| Compound | Space group | Case | Theory | Result | observed |
|---|---|---|---|---|---|
| tetragonal triiron silicide (Fe₃Si) | P4/mmm, No. 123 | - | DFT (PBEsol) | density of states N(E) averaged over approximately EF ± 0.4 eV 0.843 states/eV per atom; spin polarisation near the Fermi level 18.68 %; largest atomic spin magnetic moment 2.313 μ_B | Fe3Si (DO3, Fm-3m): ordered moment = 2.2 μB (for Fe, Fe [B] site, 8 Fe neighbours) |
| rhombohedral SrRhZnIn | R3m, No. 160 | point defect Pt_Rh, 1 out of 8 | hybrid DFT (HSE06) | density of states N(E) averaged over approximately EF ± 0.4 eV 0.454 states/eV per atom | - |
| LaRu4B4 | P42/n | Ce substituting for La, 1 in 4 | r²SCAN+SOC | density of states N(E) averaged over approximately EF ± 0.4 eV 0.539 states/eV per atom | - |
| monoclinic SrCa₄Ag₂ | P2₁/m, No. 11 | point defect V_Sr[0], supercell size: 28 atoms | HSEsol | density of states N(E) averaged over approximately EF ± 0.4 eV 0.680 states/eV per atom | - |
| monoclinic YScPt₂ | P2₁/m, No. 11 | - | DFT (LDA) | density of states N(E) averaged over approximately EF ± 0.4 eV 0.551 states/eV per atom | - |
| orthorhombic Sc₃InO₂ | Pmmn, No. 59 | point defect Cd_In, 1 out of 4 | DFT (PBEsol) | density of states N(E) averaged over approximately EF ± 0.4 eV 0.347 states/eV per atom | - |
| rhombohedral Al₄HfZr₂C₆ | R3m, No. 160 | - | OFR2 | density of states N(E) averaged over approximately EF ± 0.4 eV 0.143 states/eV per atom | - |
| Nb7Au | P4/mmm | - | DFT (PBEsol) | density of states N(E) averaged over approximately EF ± 0.4 eV 0.880 states/eV per atom | - |
| triclinic AgIn₆Au₅Sn₃ | P1, No. 1 | - | DFT (PBEsol) | density of states N(E) averaged over approximately EF ± 0.4 eV 0.347 states/eV per atom | - |
| orthorhombic IrCoZn₆ | Pmm2, No. 25 | point defect Mg_Zn (site 1 of 4), 1 out of 24 | DFT (PBEsol) | density of states N(E) averaged over approximately EF ± 0.4 eV 0.436 states/eV per atom | - |
| CoCu | P3m1 | Fe substituting for Co (site 5 of 7), 14.3% Fe | hybrid DFT (HSE06) | density of states N(E) averaged over approximately EF ± 0.4 eV 0.308 states/eV per atom; spin polarisation near the Fermi level -28.97 %; M_tot per cell 14.12 μ_B; largest atomic spin magnetic moment 3.058 μ_B | - |
| rhombohedral BaPt₂CuGa₄ | R3̄m, No. 166 | point defect V_Ba[0], supercell size: 32 atoms | vdW-DF2 | density of states N(E) averaged over approximately EF ± 0.4 eV 0.376 states/eV per atom | - |